Simulation summary

When MoO2Cl2 adsorbed on a full inhibitor layer of phenol (bound by phenol → C6H5O* + H*; 1.7 per nm²) on amorphous Si3N4 with 4.3 NH2 and 4.3 NH per nm² (1.16 nm² cell, gas at 10 Pa) is calculated with transition-state theory on r2SCAN+rVV10 (remark: not checked against measurements; one patch of a glass that a learned potential made; the slab has a lower form; with estimated vibrations), the log10 of the equilibrium fractional coverage by the intact molecule at 400 °C, ignoring reactions is -3.1.
We ran transition-state theory on rev-vdW-DF2//r2SCAN+rVV10 on tetrakis(dimethylamido)hafnium adsorbed on a full inhibitor layer of (dimethylamino)trimethylsilane (bound by SiMe3(NMe2) + H* → SiC3H9* + C2H7N; 2.7 per nm²) on model native oxide of Mo: a-MoO₃, 4.1 OH nm⁻² (in-plane cell area 1.46 nm², pressure of the gas 10 Pa) (remark: not checked against measurements; one patch of a glass that a learned potential made; with estimated vibrations) and found that its log10 of the equilibrium fractional coverage by the intact molecule at 250 °C, ignoring reactions is -9.5.
We ran transition-state theory on optB88-vdW//r2SCAN+rVV10 on (dimethylamino)dimethyl(octyl)silane adsorbed on methylated amorphous SiO₂ as a model for SiOCH, with 2.8 Si–CH₃ nm⁻² and 1.4 OH nm⁻² (in-plane cell area 2.90 nm², pressure of the gas 10 Pa) (remark: not checked against measurements; one patch of a glass that a learned potential made; the slab may have a lower form) and found that its log10 of the equilibrium fractional coverage by the intact molecule at 250 °C, ignoring reactions is -4.1.
We ran transition-state theory on ωB97M-V//r2SCAN+rVV10 on pentakis(dimethylamido)tantalum adsorbed on amorphous Al₂O₃ with 7.2 OH/nm² (in-plane cell area 1.11 nm², pressure of the gas 10 Pa) (remark: not checked against measurements; crowded by its periodic images; includes a rearrangement of the surface; one patch of a glass that a learned potential made; the slab has a lower form) and found that its log10 of the equilibrium fractional coverage by the intact molecule at 250 °C, ignoring reactions is -1.6.
When trimethoxy(phenyl)silane adsorbed on amorphous HfO₂ with 6.7 OH/nm² (in-plane cell area 1.19 nm², pressure of the gas 10 Pa) is calculated with transition-state theory on optB88-vdW//r2SCAN+rVV10 (remark: not checked against measurements; includes a surface proton's move; one patch of a glass that a learned potential made), the log10 of the equilibrium fractional coverage by the intact molecule at 250 °C, ignoring reactions is -2.5.
When HfCl4 adsorbed on a full inhibitor layer of butanethiol (bound by BuSH → C4H9S* + ½ H2; 5.7 per nm²), less one molecule per cell, on pristine Ru(0001) (in-plane cell area 1.57 nm², pressure of the gas 10 Pa) is calculated with transition-state theory on r2SCAN+rVV10 (remark: not checked against measurements; with estimated vibrations), the log10 of the equilibrium fractional coverage by the intact molecule at 250 °C, ignoring reactions is -9.3.
We ran transition-state theory on r2SCAN+rVV10 on MoCl5 adsorbed on a full inhibitor layer of aniline (bound by aniline → C6H6N* + ½ H2; 2.0 per nm²), less one molecule per cell, on bare W(110) (1.48 nm² cell, gas at 10 Pa) (remark: not checked against measurements; with estimated vibrations) and found that its log10 of the equilibrium fractional coverage by the intact molecule at 400 °C, ignoring reactions is 0.0.
We ran transition-state theory on optB88-vdW//r2SCAN+rVV10 on diethyl disulfide adsorbed on pristine Mo(110) (in-plane cell area 1.12 nm², pressure of the gas 10 Pa) (remark: not checked against measurements) and found that its log10 of the equilibrium fractional coverage by the intact molecule at 250 °C, ignoring reactions is 0.0.